First-principles data

Task: estimate the rev-vdW-DF2 result for Hf substituting for Sr in BaSr2O (Fd-3m) (1 in 16) (remark: doubtful: the moment doesn't fit the electron count, so bands are partly filled on this k-mesh).
Answer: net spin magnetic moment per cell 1.304 μ_B and maximum spin magnetic moment on a single atom 0.124 μ_B

Q: What does HSE12+SOC give for a (100) film of MgScHf (about 8 Å thick, with Zn for the outermost Mg)?
A: The work function Φ is 3.49 eV.